First-principles data

tetragonal Cr$_2$LaSi$_2$C in P4/mmm, tetragonal, neutral O in an interstitial position, 24-atom host supercell, chemical potentials taken from the elemental phases by HSE06 (remark: doubtful: it includes the strain energy of another functional's geometry) → formation energy -5.25 eV
tetragonal SnZn$_2$Ru$_4$Ge in P4/mmm, tetragonal, neutral Zn antisite on the Ge site, 32-atom host supercell, chemical potentials taken from the elemental phases by rev-vdW-DF2 (remark: doubtful: it includes the strain energy of another functional's geometry) → formation energy 0.85 eV
PbSe3 in Pnma, neutral Se vacancy (2-fold site), 32-atom cell, Pb-rich by LDA (remark: doubtful: it includes the strain energy of another functional's geometry) → formation energy 0.69 eV
orthorhombic AlZr$_3$C in Cmcm, orthorhombic, neutral C vacancy, 30-atom host supercell, chemical potentials taken from the elemental phases by r2SCAN → formation energy 2.83 eV